1. Ac2PaPuN6 (space group P21/c): HSE06 computed least direct gap 1.93 eV
2. TiI3Br (space group P2_1/m, No. 11): r2SCAN+rVV10 mean Bader charge (Ti) 1.71 e, mean Bader charge (I) -0.40 e, mean Bader charge (Br) -0.50 e
3. Rb2BaP4O12 (space group I-4, No. 82): r2SCAN volume 17 Å³ per atom
4. Zn12In (space group I4/mmm): r2SCAN energy of formation 0.1 eV per atom
5. Y2TiPt2In3 (space group Amm2, No. 38): r2SCAN width of hyperbolic range 0.00 eV, mean interband ε2 from 800 to 2500 nm 39
6. BaMnRuAs2 (space group I-4m2): r2SCAN mean Bader basin volume (Ba) 26.3 Å³, mean Bader basin volume (Mn) 12.3 Å³, mean Bader basin volume (Ru) 19.5 Å³, mean Bader basin volume (As) 24.6 Å³
7. KTm2Cu3Se5 (space group Cmcm, No. 63): r2SCAN (remark: 4f levels left out) computed band gap 1.4 eV
8. Sc3RhGaAl2Sn2 (space group Amm2): r2SCAN states at the Fermi level per eV per atom of its element (Sc 3d) 0.55, states at the Fermi level per eV per atom of its element (Rh 4d) 0.22, states at the Fermi level per eV per atom of its element (Ga 4s) 0.025, states at the Fermi level per eV per atom of its element (Ga 4p) 0.14, states at the Fermi level per eV per atom of its element (Al 3p) 0.13, states at the Fermi level per eV per atom of its element (Sn 5s) 0.009
9. LaY2Pd2AgIn3 (space group Amm2, No. 38): r2SCAN electrons per atom (filled shells, Pd 4d) 9.3, band centre from the Fermi level (filled shells, Pd 4d) -3.25 eV, electrons per atom (filled shells, Ag 4d) 9.7, band centre from the Fermi level (filled shells, Ag 4d) -5.48 eV, electrons per atom (filled shells, In 5s) 1.2, band centre from the Fermi level (filled shells, In 5s) -5.68 eV
10. Sr3IrGe3 (space group Cmcm, No. 63): r2SCAN unscreened plasma energy of free electrons 2.58 eV, least unscreened plasma energy over polarisations 1.20 eV, lowest plasmon 13.27 eV, sunlight absorbed by an opaque piece 55 %, daylight through a 10 nm film 32 %, width of hyperbolic range 0.19 eV
11. Ba2Pt6GaGe (space group R-3m, No. 166): r2SCAN colour CIELAB (L*) 76, colour CIELAB (a*) 4, colour CIELAB (b*) -3, colour CIELAB (C*) 5
12. Fe5As (space group C2/m): r2SCAN field gradient Vzz (As) 1.30 ×10²¹ V/m², field gradient's asymmetry (As) 0.90, quadrupole coupling size (As) 9.77 MHz, highest NQR line (As) 5.51 MHz